Formula; Symmetry; System; Method; Remark; Highest zone-center phonon [cm⁻¹]
UAsTe; P4/nmm, #129; +1.5% (001) biaxial strain; r²SCAN; "doubtful; without LO-TO splitting"; 176
CeIrSn3; I4mm; -; SevenNet-0 (machine-learned potential); "doubtful: it relaxed to a cell whose proportions differ from the given one's by over 8%; without LO-TO splitting"; 205
RuNi3Al4; P4/mmm, #123; -; SevenNet-0 (machine-learned potential); without LO-TO splitting; 372
TaNi5; F-43m, #216; -; EAM (force field); without LO-TO splitting; 463
In2Ge2O5; P-3m1; -; rev-vdW-DF2; without LO-TO splitting; 478
HgTaNi2; P4/mmm, #123; -; GGA-PBEsol; without LO-TO splitting; 223
K2InScI6; R3, #146; -; PET-OMAD-S (machine-learned potential); without LO-TO splitting; 185
ordered Ga0.6Al0.4P0.4Sb0.6; I-4m2, #119; -; GGA-PBEsol; without LO-TO splitting; 384